NiY3N (Cmcm)
functional: r2SCAN meta-GGA
Fermi-level density of states: 0.61 per eV per atom

film of Ir3Sc on SiO2
functional: r2SCAN meta-GGA
remark: a learned potential made the glass
unrelaxed W_sep: 1.465 J m⁻²

Sn(100) deposited on Ga2O3(100) (β-gallia type)
functional: r²SCAN+rVV10
interface distance d_int: 3.03 angstrom

Ti6Fe5Ir (Immm), 193Ir Mössbauer spectrum
functional: r2SCAN meta-GGA
Mössbauer quadrupole splitting of iridium: 0.33 mm/s
main component Vzz of the EFG tensor at Ir: 2.05 ×10²¹ V/m²
EFG asymmetry parameter η at the Ir site: 0.60

PbBi2Te4 on WS2
functional: r²SCAN+rVV10 with HSE06 band edges
CBO (top layer relative to the bottom layer): -1.292 eV

Ca2NiIrSn4 (Amm2), 193Ir Mössbauer spectrum
functional: r2SCAN meta-GGA
Mössbauer quadrupole splitting of iridium: -1.77 mm/s
main component Vzz of the EFG tensor at Ir: -10.7 ×10²¹ V/m²
EFG asymmetry parameter η at the Ir site: 0.68

Be13Ce (Fm-3c)
functional: r2SCAN meta-GGA
total DOS at the Fermi energy: 0.34 per eV per atom
γ_bare: 11.1 mJ/(mol K²)
lab value: Sommerfeld coefficient = 58.9 mJ/(mol K²) (NaZn13 type, high-temperature linear term)

Fe2CoAuN (P4/mmm)
functional: r2SCAN meta-GGA
main component Vzz of the EFG tensor at Au: -3.48 ×10²¹ V/m²
EFG asymmetry parameter η at the Au site: 0.00
magnitude of the Au quadrupole coupling constant: 46.1 MHz
highest pure quadrupole resonance frequency of gold: 23.0 MHz
main component Vzz of the EFG tensor at N: 0.27 ×10²¹ V/m²

hexagonal BN, pair made of a nitrogen vacancy and a carbon-for-nitrogen substitution
functional: r2SCAN meta-GGA
remark: C_N–v_N(0) is lower with its parts further apart
pair binding energy (C_N^{-} + V_N^{+} ⇌ (C_N–V_N)^{0}, > 0 is attractive): 1.53 eV

Au2Pd2Fe (I4/mmm)
functional: r2SCAN meta-GGA
main component Vzz of the EFG tensor at Au: 0.95 ×10²¹ V/m²
EFG asymmetry parameter η at the Au site: 0.00
magnitude of the Au quadrupole coupling constant: 12.6 MHz
highest pure quadrupole resonance frequency of gold: 6.28 MHz

orthorhombic Cr3C2
functional: r2SCAN meta-GGA
remark: The state that began with all its spins parallel has lost its moments, and lies 50 meV per spin above this order in r2SCAN, which is far less than parallel spins do in the model. So its spins don't follow the model, and none of these values can be relied on
Néel transition temperature: 268 K
TMF: 444 K
Weiss temperature: -473 K

Sc2(SeO3)2(SeO4) (P21/c), at 300 K
functional: r2SCAN meta-GGA
κL,a: 1.1 W/mK